Computed values

amorphous InGaZnO4 generated with a cooling rate of 270 K/ps, O atom (bonded to 3 In and 1 Zn; 2.92 Å from the defect) at an O vacancy (charge 0; the missing O was bonded to 2 In and 2 Zn; nearest metals In at 1.4 Å, Zn at 2.0 Å, Zn at 2.0 Å, Zn at 3.3 Å and Ga at 3.3 Å); r²SCAN (remark: not checked against measurements; a learned potential made the glass; the structure isn't a minimum in HSE06; includes a lasting rearrangement of the glass; with the core hole its sign may differ); O 1s XPS binding energy shift (initial-state approximation) referenced to the mean of all O sites in the defect-free film -0.14 eV; change in the atom's initial-state O 1s binding energy on introducing the defect -0.08 eV